DFT results

| Crystal | Symmetry | Functional | Result |
|---|---|---|---|
| GdOBr | P4/nmm | LDA | net moment 2.33 μB per atom |
| ordered Ge0.5Si0.5O2 | P-421m | PBE | calculated smallest direct gap 2.320 eV |
| SnZrS2Se2 | P3m1 | optB88-vdW | energy of formation -0.77 eV per atom |
| CoCu4O5 | P3m1 | PET-OMat-S (machine-learned potential) | lowest optical phonon at the zone centre (negative if imaginary) 18.84 cm⁻¹ |